Task: estimate the r2SCAN+rVV10 result for 4H-SiC(000-1), with one H on each top C atom, after adsorbing 1.0 HF per nm² (0.98 nm² cell) (remark: a rebuilt layer, which a real surface needn't reach; from a provisional projection; on the hexagonally stacked one of this polytype's two terraces).
Answer: mean ICOHP of the intact Si–C back bonds before modification, for surface Si bonded to 1 F of the added atoms -7.27 eV and average Si-C back-bond ICOHP after surface modification (unbroken bonds, surface Si with 1 added F) -7.41 eV